Computed values

Formula & System & Functional & Remark & Result \\
\hline
N_O in amorphous In-Ga oxide (In:Ga = 1:2) & oxygen position formerly bound to gallium (1.82 Å) and indium (2.10, 2.21 Å), electron chemical potential at the CBM, atomic references ½N2 and ½O2 & HSE06 & a learned potential made the glass; not checked against measurements, and a related check on crystals missed; one site in one model & formation energy in charge state +1 6.10 eV; formation energy in charge state -1 3.68 eV \\
O interstitial in amorphous In-Zn-O (In:Zn = 5:1) & EF = Ec, μ = ½E(O2), O_a–O_b peroxo species when q = 0, r(O_a–In) = 2.11, 2.17 Å, r(O_b–In) = 2.12, 2.16 Å & HSE06 (relaxed in HSE06) & a learned potential made the glass; not checked against measurements, and a related check on crystals missed; one site in one model; includes a lasting rearrangement of the glass; a lower form of another sort isn't counted & formation energy in charge state -1 1.14 eV \\
Cl interstitial in amorphous In-Ga-O (In:Ga = 1:1) & where at net charge -1 it sits as a chloride ion forming 2.59 Å, 2.85 Å and 2.97 Å Cl–In bonds, electron chemical potential at the CBM, referred to (1/2)Cl2 & HISS & a learned potential made the glass; not checked against measurements; one site in one model & formation energy in charge state -1 -1.37 eV \\
SiIN(CH3)2 adsorbed on Si-terminated ZrSi2(021) (axes c < a < b) & - & RPBE//rev-vdW-DF2 & the same calculation in rev-vdW-DF2 missed its lab check & formation energy referenced to gas-phase CH4, NH3, SiH4, HI and H2 1.01 eV \\
Ru(C2H5)Cp(CO) adsorbed on Ru(10-15) & - & RPBE//rev-vdW-DF2 & the same calculation in rev-vdW-DF2 missed its lab check & formation energy relative to Ru(s), CH4(g), H2O(g) and H2(g) 8.47 eV \\
interstitial O in a-InGaZnO4 at a reduced density of 5.53 g/cm³ & at a site where it rests at charge 0 as a peroxide ion, with O bonded to Zn at 1.89 Å, In at 2.10 Å, and O bonded to Ga at 1.88 Å, Zn at 2.13 Å, Fermi level at the conduction band minimum, against ½O2 & DD-PBE0 & a learned potential made the glass; not checked against measurements, and a related check on crystals missed; one site in one model; includes a lasting rearrangement of the glass & formation energy in charge state -2 -1.60 eV \\
CHOH adsorbed on Mo(110) with an Br precoverage of 5.3 nm⁻² & cell cross-section 1.12 nm^2 & rev-vdW-DF2 & this method missed its lab check on clean surfaces; the layer rearranges into a higher form than its reference, and a lower one may exist; an adsorbed state may be short-lived & ΔEf (vs. CH4(g), H2O(g), H2(g)) 1.53 eV; adsorption energy penalty vs. the clean surface (positive = weaker binding) 0.56 eV \\
Cl interstitial in amorphous In-Ga-Zn-O (In:Ga:Zn = 2:1:1) & site where it relaxes to chloride at q = -1, with a Cl–In bond of 2.42 Å and a Cl–Ga bond of 2.61 Å, Fermi level at the CBM, referenced to ½Cl2 & HSE06 (relaxed in HSE06) & a learned potential made the glass; not checked against measurements; one site in one model & formation energy in charge state -1 -0.84 eV \\
ring-C6 adsorbed on Ir(111) & ring-C6: a ring of bare carbon atoms & rev-vdW-DF2 & this method missed its lab check & formation energy with CH4(g) and H2(g) as reference states 10.10 eV \\
SiClCH3* on the Si-terminated RhSi(011) surface (MnP structure type, axes b < a < c) & - & optB88-vdW//rev-vdW-DF2 & the same calculation in rev-vdW-DF2 missed its lab check; some starts fell apart, so it may be short-lived & formation energy referenced to gas-phase CH4, SiH4, HCl and H2 -1.85 eV \\
O vacancy in the interface region of SiO2 on Si(001), model 3 & 2.7 Å inside amorphous SiO2 from interface 1, site with 2 bonds to Si, EF set at EV of Si, exchange with O2 molecules & HISS & one site in one model; not checked against measurements & defect formation energy in charge state +1 9.05 eV; defect formation energy in charge state 0 5.89 eV \\
AlCl2 adsorbed on Al-terminated Al3Ta(110) & - & RPBE//rev-vdW-DF2 & the same calculation in rev-vdW-DF2 missed its lab check & formation energy relative to Al(s), HCl(g) and H2(g) -2.61 eV \\